{"formula": "CuPt3Co4O8", "sg": "R-3m, No. 166", "xc": "PET-OMAD-S (machine-learned potential)", "cell volume per atom [A^3/atom]": 10}
{"formula": "LiMnPO4", "sg": "Cmcm", "case": "Fe substituting for Mn, 1 in 4", "xc": "BEEF-vdW", "remark": "not the ground state; doubtful: it includes the strain energy of another functional's geometry", "substitution energy E_sub [eV]": 1.3}
{"formula": "Y3Sc2AlN6", "sg": "C2/m, No. 12", "case": "neutral point defect Sc(Y) (site 2 of 2), supercell size: 36 atoms", "xc": "DFT (r2SCAN)", "calculated largest gap near E_F [eV]": 0.663, "calculated HOMO-LUMO gap [eV]": 0.663}
{"formula": "Zr3AuC", "sg": "Cmcm", "case": "(110) surface, 12.9 Å film", "xc": "vdW-DF3-opt2", "calculated E_gap [eV]": 0.0}
{"formula": "RuNi3Si4", "sg": "R3, No. 146", "case": "neutral point defect O(i), 32 atoms per supercell, pure elements as reference", "xc": "DFT (r2SCAN)", "E_form [eV]": -0.7}
{"formula": "Cd6S2Se3Te", "sg": "Cm", "case": "P substituting for Se (site 2 of 3), 1 in 9", "xc": "DFT (PBEsol)", "remark": "doubtful: it includes the strain energy of another functional's geometry", "substitution energy E_sub [eV]": 1.9}
{"formula": "ThAsS", "sg": "P4/nmm, No. 129", "case": "(100) surface plane, d_slab = 9.9 Å", "xc": "DFT (PBEsol)", "vacuum work function [eV]": 3.6}
{"formula": "K2NaNbO4", "sg": "I-4, No. 82", "case": "(100) surface plane, d_slab = 5.7 Å", "xc": "DFT (PBEsol)", "valence band maximum below the vacuum level [eV]": 4.7}
{"formula": "Np4O4I3Br", "sg": "I4mm, No. 107", "xc": "rev-vdW-DF2", "largest on-site spin moment [μB]": 3.903}
{"formula": "RuAl2", "sg": "I4/mmm, No. 139", "case": "point defect Mg(Al), 1 out of 18", "xc": "DFT (LDA)", "remark": "doubtful: it includes the strain energy of another functional's geometry", "substitution energy E_sub [eV]": 1.0}
{"formula": "ordered BaSb0.5As0.5", "sg": "Cm, No. 8", "xc": "PET-OMat-S (machine-learned potential)", "cell volume per atom [A^3/atom]": 38}
{"formula": "IrNiCu2Ag3", "sg": "Cm, No. 8", "xc": "DFT (LDA)", "remark": "doubtful: it includes the strain energy of another functional's geometry", "ΔE_mix vs. Cm IrNiCu5 and Cm IrNiAg5 [meV/atom]": 57.20}